Computed values

Formula, Case, Functional, Remark, "C 1s core-level binding energy (CLBE, from the surface's pre-adsorption vacuum level, aligned to one measured peak) [eV]"
non-crystalline SiO2 carrying 4.1 fluorine atoms per nm² of surface, "C atom (bonded to 2 H and 2 C; C-C 1.52 Å) of intact adsorbed BuPO3H2, coverage 0.69 per nm²", HSE06 ΔSCF on r2SCAN+rVV10 geometries, "its lab check passed, but had no case like this; one small patch, and a learned potential made the glass; the surface is metastable, as it has a lower form", 291.07